Calculated properties

## gas-phase ion-pair formation e⁻ + Mg(OH)(hfac) → Mg(hfac)⁺ + OH⁻ + e⁻, hfac: hexafluoroacetylacetonato
PBE0-D3(BJ)//ωB97X-D3(BJ) results
remark: not checked against measurements
E_th (thermochemical, 0 K): 9.85 eV

## (110)-oriented silicon with H termination (1 H per surface Si), reaction Si-H* + InMe3 → Si-InMe2* + CH4 (ligand exchange on a hydrogen-ended surface), calculated in a cell of 1.25 square nanometers
HSE06-D3(BJ)//r²SCAN+rVV10 with a ωB97M-V cluster correction results
remark: not checked against measurements
reaction barrier with respect to the adsorbed initial state: 1.55 eV
energy of the transition state with respect to the infinitely separated reactants: 1.03 eV
reverse activation energy relative to the adsorbed products: 2.36 eV
overall energy barrier including desorption (largest rise from any state to a subsequent one): 1.55 eV

## single Fe adatom at a close-packed step of V(110)
RPBE results
remark: the adatom is metastable, as it's lower once it enters or rearranges the surface; functionals disagree on its spin
adatom energy at the step bottom relative to the terrace: -0.505 eV

## γ-InSe:Cl (R3m) with 6.25% of Se replaced by Cl (1.1 × 10^21 cm^-3), bulk layered host, neutral dopant superlattice, site next to 3 In on the +z side of its layer, pristine r2SCAN+rVV10 lattice constants, without spin-orbit coupling
LAK on r²SCAN+rVV10 geometries results
remark: the same calculation in HSE06 missed its lab check; the sampled k-points may miss some valleys
shift of the absorption edge to higher energy in the dopant-free host with the same number of extra electrons in jellium: 0.849 eV
optical effective mass m*_opt of the dopant-free host with as many extra electrons and a uniform neutralizing background: 0.415 m0
Drude plasma frequency of the pristine host with the same electron concentration and a uniform compensating background: 1.88 eV